Computed values

clean (100)-oriented TiN surface, reaction C2H5S* → C2H4 + SH* at a full inhibitor layer of diethyl disulfide (bound by Et2S2 → 2 C2H5S*; 2.8 per nm²), 1.78 nm² cell / r2SCAN+rVV10 (remark: this method missed its lab check on layers' densities and losses) / reaction energy before product desorption 1.11 eV / ΔE_rxn to the separated products 1.46 eV / energy required to desorb the gaseous product 0.35 eV
amorphous Si3N4 with 4.3 NH2 and 4.3 NH per nm², carrying the product of Ru(PhEt)(Et-chd) → Ru(PhEt)* + Et-chd, reaction Ru(PhEt)* + H2 → RuH(PhEt·H)*, 1.16 nm² cell, gas at 10 Pa / transition-state theory on HSE06-D3(BJ)//r2SCAN+rVV10 (remark: not checked against measurements; a lower path may exist; a spin crossing wasn't calculated; includes a rearrangement of the surface; its edge-sharing tetrahedra may be unusually reactive; one patch of a glass that a learned potential made; the precursor's own reaction is doubtful; the reference surface relaxed to a lower form; the slab has a lower form; the surface rearranged as it relaxed) / log10 of the forward rate constant from the adsorbed state (s⁻¹) at 250 °C 7.9
hydroxylated (-111) surface of monoclinic HfO2 with terminal and bridging OH coverages of 2.3 and 2.3 nm⁻², respectively, reaction Ru(tmm)(CO)3 → RuC7H6O3* (in which the surface's O-H bond parts; Ru(tmm)(CO)3 = tricarbonyl(trimethylenemethane)ruthenium) at a full inhibitor layer of (dimethylamino)trimethylsilane (bound by SiMe3(NMe2) + H* → SiC3H9* + C2H7N; 3.1 per nm²), less one molecule per cell,, 1.31 nm² cell / r2SCAN+rVV10 (remark: not checked against measurements; the reference layer relaxed to a lower form) / saddle-point energy relative to the isolated reactants 0.21 eV / ΔE‡ (from the adsorbed state) 0.87 eV / increase in TS energy caused by the inhibitor, relative to the uninhibited surface, each at its best site 0.50 eV / E(adsorbed products) − E(separated reactants) -0.67 eV
bare W-terminated WC(0001), reaction Hf(NEtMe)4 → Hf(NEtMe)3* + NEtMe* (Hf(NEtMe)4 = tetrakis(ethylmethylamido)hafnium), 0.88 nm² cell / optB88-vdW//r2SCAN+rVV10 (remark: r2SCAN+rVV10 missed its lab check on barriers; a lower, reacted state exists; crowded by its periodic images) / ΔE‡ (from the adsorbed state) 0.90 eV
clean W(110), reaction AlMe2(OiPr) → AlC4H10O* + CH3* (AlMe2(OiPr) = isopropoxodimethylaluminium) at a full inhibitor layer of butanethiol (bound by BuSH → C4H9S* + ½ H2; 6.1 per nm²), 1.48 nm² cell / optB88-vdW//r2SCAN+rVV10 (remark: not checked against measurements; the inhibitors move aside, over an unknown barrier; the top may be a constrained point on the way into the layer) / saddle-point energy relative to the isolated reactants 3.38 eV / increase in TS energy caused by the inhibitor, relative to the uninhibited surface, each at its best site 5.92 eV
clean Ru(0001), bis(cyclopentadienyl)nickel adsorbed on a full inhibitor layer of aniline (bound by aniline → C6H6N* + ½ H2; 1.9 per nm²), 1.57 nm² cell / transition-state theory on optB88-vdW//r2SCAN+rVV10 (remark: not checked against measurements; with estimated vibrations) / Arrhenius activation energy for molecular desorption (250 °C) 0.84 eV / log10 of the molecular desorption rate constant in s⁻¹ at 150 °C 6.7 / log10 of the molecular desorption rate constant in s⁻¹ at 250 °C 8.6 / log10 of the molecular desorption rate constant in s⁻¹ at 350 °C 9.9
methylated amorphous SiO2 as a model for SiOCH, with 2.8 Si–CH3 nm⁻² and 1.4 OH nm⁻², triisobutylaluminium adsorbed on a full inhibitor layer of (dimethylamino)trimethylsilane (bound by SiMe3(NMe2) + H* → SiC3H9* + C2H7N; 0.7 per nm²), 1.45 nm² cell / transition-state theory on r2SCAN+rVV10 (remark: not checked against measurements; one patch of a glass that a learned potential made; the slab may have a lower form; with estimated vibrations) / Arrhenius activation energy for molecular desorption (250 °C) 0.72 eV / log10 of the prefactor of molecular desorption in s⁻¹ at 250 °C 19.4 / log10 of the molecular desorption rate constant in s⁻¹ at 150 °C 10.8 / log10 of the molecular desorption rate constant in s⁻¹ at 250 °C 12.5
native oxide of Co metal (wurtzite CoO(0001) model, 5.7 bridging OH groups per nm²), bis(ethylcyclopentadienyl)ruthenium adsorbed on a full inhibitor layer of butylphosphonic acid (bound by BuPO3H2 → PC4H10O3* + H*; 2.8 per nm²), 1.40 nm² cell / transition-state theory on optB88-vdW//r2SCAN+rVV10 (remark: not checked against measurements; this method nearly closes the oxide's gap; with estimated vibrations) / Arrhenius activation energy for molecular desorption (250 °C) 1.18 eV / log10 of the molecular desorption rate constant in s⁻¹ at 150 °C 4.1 / log10 of the molecular desorption rate constant in s⁻¹ at 250 °C 6.9 / log10 of the molecular desorption rate constant in s⁻¹ at 350 °C 8.7
H/Ge(100)-(2×1) (1 H per dimer atom) vs a-SiO2 (OH density 4.1 nm⁻²), initial uptake of MoOCl4 with no inhibitor, precursor at 10 Pa / transition-state theory on r2SCAN+rVV10 (no better than guessing on published processes) (remark: this method missed its lab check on sticking probabilities; first steps on ideal surfaces, not a film's selectivity; one patch of a glass that a learned potential made; the slab has a lower form; this approach missed its lab check on selectivity; uptake on H-terminated Ge may be too low) / log10 uptake rate ratio (H-terminated Ge/SiO2) at 250 °C -3.6 / log10 uptake rate ratio (H-terminated Ge/SiO2) at 400 °C -2.8 / log10 uptake rate ratio (H-terminated Ge/SiO2) at 550 °C -2.1
bare cubic TaN(100), distorted, reaction C2H3O2* → CH3* + CO2 at a full inhibitor layer of acetic acid (bound by AcOH → C2H3O2* + ½ H2; 5.2 per nm²), 1.54 nm² cell / optB88-vdW//r2SCAN+rVV10 (remark: r2SCAN+rVV10 missed its lab check on layers' densities and losses; a structure isn't fully relaxed; the ideal slab's distortion is peculiar to this cell) / ΔE_rxn to the separated products 2.69 eV / energy required to desorb the gaseous product 0.66 eV
hydroxylated wurtzite ZnO(0001) (5.6 bridging OH/nm²), reaction [C6H6N]* + MoCl5 → Cl* + [C6H6N]MoCl4 at a full inhibitor layer of aniline (bound by aniline + OH* → C6H6N* + H2O; 4.9 per nm²), less one molecule per cell,, 1.44 nm² cell / HSE06-D3(BJ)//r2SCAN+rVV10 (remark: not checked against measurements; from a constrained structure, not a true saddle; its electronic state is in doubt; the adsorbed precursor is ionized, so this holds only at about one per cell; the polar slab has an unscreened field; the reference layer relaxed to a lower form) / ΔE‡ (from the adsorbed state) 1.06 eV
clean Cu(100), full inhibitor layer of butanethiol (bound by BuSH → C4H9S* + ½ H2), 1.01 nm² cell, 5.9 molecules per nm² / RPBE//r2SCAN+rVV10 (remark: r2SCAN+rVV10 missed its lab check on layers' densities and losses) / layer-averaged reaction energy per molecule -0.09 eV
Si(100)(2×1) saturated with one NH2/H pair per dimer (all NH2 on one side of the row), reaction [C4H9S]* + Ru(tmm)(CO)3 → [C4H9S]Ru(tmm)(CO)2* + CO (Ru(tmm)(CO)3 = tricarbonyl(trimethylenemethane)ruthenium) at a full inhibitor layer of butanethiol (bound by BuSH + NH2* → C4H9S* + NH3; 3.4 per nm²), 1.18 nm² cell / r2SCAN+rVV10 (remark: not checked against measurements) / E(adsorbed products) − E(separated reactants) 0.87 eV / reaction energy from the separated reactants to the separated products 0.88 eV
amorphous MoO3 with 4.1 OH per nm² (a model of molybdenum's native oxide), carrying the product of O-H* + Mo(NMe2)4 → O-Mo(NMe2)3* + HNMe2, reaction Mo(NMe2)3* + H2 → MoH(NMe2)2* + HNMe2, 1.46 nm² cell / r2SCAN+rVV10 (remark: not checked against measurements; a spin crossing wasn't calculated; its electronic state is in doubt; one patch of a glass that a learned potential made; the precursor's own reaction is doubtful) / saddle-point energy relative to the isolated reactants 0.93 eV
Ru(C6H6)(chd)-exposed amorphous Al2O3 (7.2 OH·nm⁻²) carrying O-Ru(C6H6)(chd·H)* from reaction with O-H*, reaction Ru(C6H6)(chd·H)* + H2 → Ru(chd·H)(H2)* + C6H6 (with the co-reactant's H-H bond parted), 1.11 nm² cell / rev-vdW-DF2//r2SCAN+rVV10 (remark: not checked against measurements; a higher saddle may lie on the way; a lower path may exist; one patch of a glass that a learned potential made; the slab has a lower form) / ΔE‡ (from the adsorbed state) 1.00 eV / saddle-point energy relative to the isolated reactants 0.89 eV
OH-terminated hexagonal La2O3(0001) at a coverage of 10.0 OH nm⁻², tricarbonyl(trimethylenemethane)ruthenium adsorbed on a full inhibitor layer of aniline (bound by aniline + OH* → C6H6N* + H2O; 3.3 per nm²), 1.20 nm² cell / transition-state theory on ωB97M-V//r2SCAN+rVV10 (remark: not checked against measurements; the slab has a lower form; the surface has many forms, and lower ones may exist; with estimated vibrations) / Arrhenius activation energy for molecular desorption (250 °C) 0.66 eV / log10 of the molecular desorption rate constant in s⁻¹ at 150 °C 9.6 / log10 of the molecular desorption rate constant in s⁻¹ at 250 °C 11.2 / log10 of the molecular desorption rate constant in s⁻¹ at 350 °C 12.2